Computed values

Q: What does ωB97X-D3(BJ) give for the transition structure for MoH(SiH3)I4 formation from MoI4 and SiH4 by gas-phase oxidative addition (singlet pathway)?
A: The Si-H distance (breaking bond) is 3.55 Å, the Si-H Mayer bond order (breaking bond) is 0.00, the Mo-Si distance (forming bond) is 2.58 Å, the Mo-Si Mayer bond order (forming bond) is 0.85, the Mo-H distance (forming bond) is 1.63 Å and the Mo-H Mayer bond order (forming bond) is 0.81.

Task: estimate the LDA result for a bilayer of α-In2Se3 (fourfold side down) on α-In2Se3 (fourfold side up) sliding from AcBbA BcCaB to AcBbA CaAbC stacking (at +2% biaxial strain, sites lettered from the bottom, anions in capitals) (remark: not checked against measurements; a layer's own planes slip at some shifts, so it may keep its form only by symmetry; the LDA lacks long-range dispersion).
Answer: interlayer binding energy 10.59 meV/Å²

Task: estimate the rev-vdW-DF2 with spin-orbit coupling result for a 5-layer stack of WSe2 in AbA BcB CbC BaB AbA stacking (site letters run upward through the stack, cations lowercase and anions uppercase) (remark: not checked against measurements).
Answer: mean electrostatic potential at layer 2's atoms minus layer 1's (from the bottom) -41.7 mV, mean electrostatic potential at layer 3's atoms minus layer 2's (from the bottom) -1.8 mV, mean electrostatic potential at layer 4's atoms minus layer 3's (from the bottom) -51.1 mV and mean electrostatic potential at layer 5's atoms minus layer 4's (from the bottom) -10.7 mV

Task: estimate the r²SCAN+rVV10 result for the (10-10) surface of α (corundum, R-3c) Al2O3 (with water at a chemical potential of -1.5 eV from a free molecule's energy at 0 K, lowest termination found) (remark: this method missed its lab check).
Answer: surface energy 2.02 J/m²

Task: estimate the B2GP-PLYP-D3(BJ)//ωB97X-D3(BJ) result for gaseous TeH(vinyl) (name: hydrido(vinyl)tellurium) (remark: not checked against measurements).
Answer: vertical ionization energy 8.27 eV and adiabatic ionization energy 8.13 eV

Task: estimate the r²SCAN with HSE06 band edges result for Y on Hf's site in HfZrO4 (Cmmm) (remark: a further charge may be stable; this method missed its lab check).
Answer: highest stable charge 0.00 e and lowest stable charge -1 e

Task: estimate the PBE0-D3(BJ) result for gaseous AlMe2Cl(thf) (thf: tetrahydrofuran).
Answer: Al-C distance (centre to ligand) 1.958 Å, Al-Cl distance (centre to ligand) 2.175 Å, Al-O distance (centre to ligand) 1.950 Å, intrinsic atomic orbital charge on the central Al 1.07 e and Bader charge on the central Al 2.38 e

Task: estimate the LDA + Kubo-Greenwood on PBEsol geometries result for randomly placed interstitial O atoms in RhAl (Pm-3m) (2.8 per 100 lattice sites, atoms at rest, averaged over directions) (remark: not checked against measurements).
Answer: residual resistivity 72.1 μΩ cm and residual resistivity per defect concentration 25 μΩ cm per % of sites

Q: What does PBEsol give for the anatase polymorph of TiO2 with 1 O-site vacancy and substitution of 2 Ti by Nd per 16 formula units (lowest-energy configuration found, relaxed to zero stress, space group P1, parent anatase axes with a ≤ b, single domain at 0 K and constant strain) (remark: the same calculation in r2SCAN+rVV10 missed its lab check; functionals disagree over twofold along one direction; the cell is polar, so this may be a frozen ferroelectric's response)?
A: The lowest principal static permittivity is 23.3, the middle principal static permittivity is 35.9 and the highest principal static permittivity is 51.6.

Task: estimate the r2SCAN result for Ca5Cu2Cd (I4/mcm) (r2SCAN structure).
Answer: ballistic conductance per area (across the (001) plane) 0.309 ×10¹⁵ S/m², ballistic conductance per area (across the (100) plane) 0.376 ×10¹⁵ S/m², ballistic conductance per area (across the (110) plane) 0.375 ×10¹⁵ S/m², ballistic conductance per area (across the (101) plane) 0.361 ×10¹⁵ S/m² and ballistic conductance per area (across the (111) plane) 0.372 ×10¹⁵ S/m²

Q: What does r²SCAN with HSE06 band edges give for Sc on the Ta site in B-tantalum pentoxide (remark: a charge may not be stable; such peaks were too low in GaN)?
A: The emission peak if radiative (electron capture at charge -1) is 2.25 eV.

Q: What does r²SCAN+rVV10 on r²SCAN geometries give for an extra La atom in amorphous silicon oxycarbide with 9% C and no H (charge +1, mean over cells) (remark: not checked against measurements; the glass is a bond-switching model; an electronic state is unsure; a lower path may be missing; charge or spin leaves the guest in some cells)?
A: The barrier to migrate 10 Å from its lowest site is 3.33 eV.

Task: estimate the r²SCAN on r²SCAN+rVV10 geometries result for a surface Co atom (bonded to 9 Co, and to Cl of the adsorbate; 0.1 Å above the adsorbate-free surface's top heavy atom; one of 6 alike) beside reacted MoCl5 (split into Cl4Mo (on Co) and Cl (on Co)) on bare Co(0001) (coverage 1.19 per nm²) (remark: other products may be lower).
Answer: Bader charge of Co (ground state) 0.15 e, Bader charge of Co (with the core hole, counting its charge) 0.02 e, local spin moment of Co (ground state) 1.89 μB and local spin moment of Co (with the core hole) 0.55 μB

Q: What does HSE06 (partly with r²SCAN force constants) + T-matrix and Boltzmann transport give for C on Al's site in zinc-blende AlP (F-43m) (charge +1, no free-carrier scattering) (remark: the same calculation in r2SCAN missed its lab check on dopants that give free carriers; the defect's scattering is probably a little low)?
A: The threshold defect concentration (lowering the lattice thermal conductivity at 300 K by 10%) is 1.1e+19 cm⁻³ and the threshold defect concentration (lowering the lattice thermal conductivity at 300 K by 50%) is 1.9e+20 cm⁻³.

Q: What does r2SCAN give for the V_Al–O complex in cubic ScAl (Pm-3m, no. 221) (O with 1 Al and 4 Sc neighbors)?
A: The vibrational energy ħω of O in the fixed host (lowest of three modes) is 48 meV, the vibrational energy ħω of O in the fixed host (middle of three modes) is 48 meV and the vibrational energy ħω of O in the fixed host (highest of three modes) is 61 meV.

Q: What does HSE06-D3(BJ)//r²SCAN+rVV10 give for the reaction Ru(C6H6)(chd) → Ru(C6H6)* + chd (Ru(C6H6)(chd) = (benzene)(1,3-cyclohexadiene)ruthenium) on amorphous MoO3 with 4.1 OH per nm² (a model of molybdenum's native oxide) (1.46 nm² cell) (remark: not checked against measurements; one patch of a glass that a learned potential made)?
A: The reaction energy (from the separated reactants to the separated products) is -0.36 eV.